First-principles data

orthorhombic barium titanium tin oxide Ba3Ti2SnO9 (Cmmm) by DFT (PBE) (remark: doubtful: it includes the strain energy of another functional's geometry) → formation enthalpy -2.72 eV atom⁻¹
tetragonal tungsten(VI) oxide (P4/nmm) by DFT (PBE) → computed band gap E_g 0.56 eV; vs experiment: WO3 (P21/c): band gap 2.8 eV (approximate)
Sc2O2Se (I4/mmm), at 6 GPa by CHGNet 0.3.0 (machine-learned potential) → atomic volume 13.9 Å^3/atom
In2Al3As5 (R3m), +3% biaxial strain in the (0001) plane, other dimensions held by DFT (LDA) → nearest-neighbor distance averaged over all atoms 2.515 Å, shortest Al–neighbor distance in the first coordination shell 2.453 Å, longest Al bond length in the first coordination shell 2.547 Å
rhombohedral gallium aluminum phosphide GaAlP2 (R3m), sheared by +2.4% between the [0001] and [1-100] axes by DFT (PBE) (remark: doubtful: the cell may not be fully relaxed) → harmonic mean of the directional hole effective masses 0.284 m_0, total energy per atom referenced to zero strain 1.631 meV per atom, τ 1.017 GPa
RuPt2Ni2Si4 (P3m1) by rSCAN → density of states within about 0.2 eV of the Fermi energy 0.392 states/eV per atom
trigonal lithium aluminum disulfide (P3m1), ε_biax = +3% in the (0001) plane, all other strains zero by hybrid DFT (HSE06) → computed smallest direct gap 2.390 eV
tetragonal PTO (P4mm) by MS2 → computed band gap E_g 1.97 eV